Computed values

Hg6S2SeTe3 (P3m1) / PET-OMat-S (machine-learned potential) / atomic volume 33 Å^3/atom